DFT results

| Compound | Case | Functional | Remark | Result |
|---|---|---|---|---|
| cross-layer N_SV_S complex in suspended monolayer 2H-WS2 | - | HSE | such sites, shapes and spins missed their lab check | net spin moment (charge +1) 0.0 μB; distance from the N atom to its nearest neighbour, W (charge +1) 1.93 Å; Bader charge of the N atom (charge +1) -1.46 e; net spin moment (charge 0) 1 μB; distance from the N atom to its nearest neighbour, W (charge 0) 1.94 Å; Bader charge of the N atom (charge 0) -1.45 e |
| vacant O site with H and F introduced, near the interface of amorphous Al2O3 on amorphous InGaZn4O7 | 0.2 angstroms inside the Al2O3 (amorphous) from interface 1 | HSE | one site in one model | net spin moment (charge state 0) 0.00 μB |
| isolated In atom dissolved in a-SiOₓ of composition x = 1.5 | total charge +1, sample mean over the set of cells | r²SCAN | the glass is a bond-switching model | net spin moment (at the transition state of migration) 0 μB; distance from In to its nearest atom (at the transition state of migration) 2.40 Å; strain energy of the glass (at the transition state of migration) 0.75 eV |
| isolated Al atom dissolved in a-SiOₓ of composition x = 1.75 | charge state 0, averaged over the lowest-energy site in each cell | r²SCAN | the glass is a bond-switching model | net spin moment 1 μB |
| O vacancy with added N near the interface of amorphous HfO2 on monolayer WSe2 | 2.0 angstroms inside the HfO2 (amorphous) from interface 1 | HSE06+D3(BJ) | one site in one model | net spin moment (charge state -1) 0.00 μB; length of the N atom's shortest bond, to Hf (charge state -1) 2.042 Å; intrinsic atomic orbital (IAO) charge of the N atom (charge state -1) -0.94 e |
| •C≡Si3 defect near the interface of SiO2 on polar-face 4H-SiC in model 2 | 4H-SiC(000-1) C-face/SiO2, interface no. 2, 1.0 Å on the semiconductor side | HSE | one site in one model | net spin moment (charge state -1) 0.00 μB; length of the C atom's shortest bond, to Si (charge state -1) 1.793 Å; intrinsic atomic orbital (IAO) charge of the C atom (charge state -1) -1.20 e |
| O vacancy–N complex near the amorphous Al2O3/bixbyite In2O3(001) interface | 7.3 Å past interface 1 into the bixbyite In2O3 | HSE | one site in one model | net spin moment (charge state +2) 1 μB; length of the N atom's shortest bond, to O (charge state +2) 1.377 Å; intrinsic atomic orbital (IAO) charge of the N atom (charge state +2) -0.36 e; largest Hirshfeld spin of one atom, on N (charge state +2) 0.55 μB |
| Nb_W defect in freestanding single-layer 2H-WSe2 at +2% biaxial strain | - | HSE | the spin is unsure; such sites, shapes and spins missed their lab check | net spin moment (charge +1) 2 μB |
| an N vacancy near the interface of SiO2 on GaN(1-100) | 1.8 Å into the GaN from interface 2, at a site bonded to 4 Ga | HSE | one site in one model; the defect moves or rebonds away from this site; a charge may be bound only by the small cell | net spin moment (charge state +2) 1 μB; shortest distance across the vacancy, Ga-Ga (charge state +2) 3.10 Å; largest Hirshfeld spin of one atom, on Ga (charge state +2) 0.28 μB |
| interstitial H near the interface of SiO2 on Si(001) under 1.5% biaxial tension | z = 0.4 Å into a-SiO2 (z = 0 at interface 1), nearest bonded atoms 1 Si at q = +1 and 1 H at q = -1 | HSE | one site in one model; the defect moves or rebonds away from this site; its depth differs with its charge | net spin moment (charge state -1) 0.00 μB; length of the H atom's shortest bond, to H (charge state -1) 0.744 Å; intrinsic atomic orbital (IAO) charge of the H atom (charge state -1) -0.01 e |
| SiO2 on biaxially strained Si0.75Ge0.25(001) (in-plane lattice constant of Si) | Si dangling bond (backed by two Si and one Ge, a model of the Pb1 centre) near the interface, 1.0 Å from interface 1 on the Si0.75Ge0.25 side | HSE | one site in one model | net spin moment (charge state +1) 0.00 μB; length of the Si atom's shortest bond, to Si (charge state +1) 2.284 Å; intrinsic atomic orbital (IAO) charge of the Si atom (charge state +1) 0.15 e |
| interstitial Ti inside the layer of free-standing monolayer InSe | - | HSE | the same atoms are lower as another defect; such sites, shapes and spins missed their lab check | net spin moment (charge 0) 2 μB; distance from the Ti atom to its nearest neighbour, Se (charge 0) 2.49 Å; Bader charge of the Ti atom (charge 0) 1.33 e; net spin moment (charge -1) 1 μB; distance from the Ti atom to its nearest neighbour, Se (charge -1) 2.43 Å; Bader charge of the Ti atom (charge -1) 1.42 e |